First-principles data

- PbSnSeS [#25], +2% (100) biaxial strain: DFT-r2SCAN volume per atom 28 Å³/atom
- InGa2Al2As5 [#119], +3% [110] uniaxial strain: DFT-PBEsol volume per atom 24 Å³/atom
- Fr2NbSeCl5 [#107], -3% [001] uniaxial strain: DFT-PBEsol volume per atom 31 Å³/atom
- In2Al2N3P [#25]: PET-OMAD-S (machine-learned potential) volume per atom 15 Å³/atom
- In5P4Sb [Cm]: Hartree-Fock volume per atom 28 Å³/atom
- Pt4NiAu [#123]: r2SCAN-L volume per atom 15 Å³/atom
- ScGaZnO4 [#160], -0.75% (0001) biaxial strain: DFT-r2SCAN volume per atom 11 Å³/atom
- Mg4Sc4ZnCu [#65]: DFT (LDA) (remark: doubtful: it relaxed to a cell whose proportions differ from the given one's by over 8%) volume per atom 20 Å³/atom
- RuIrAu2 [I-4m2]: DFT-r2SCAN volume per atom 15 Å³/atom
- CsRbSnBrCl3I2 [C2]: DFT-HSE06 volume per atom 39 Å³/atom
- AgCuMgSnTe4 [#82]: DFT (LDA) volume per atom 31 Å³/atom
- TaMo2SiC4 [#156]: DFT-PBEsol volume per atom 12 Å³/atom
- V2AlC MAX phase [#194]: DFT-r2SCAN volume per atom 12 Å³/atom
- MgCdSSe [#156], +1% (0001) biaxial strain: AM05 volume per atom 26 Å³/atom
- NbRuIr2 [P4/mmm]: DFT (LDA) volume per atom 14 Å³/atom
- ordered Ga0.4Al0.6As [#8]: vdW-DF3-opt1 volume per atom 23 Å³/atom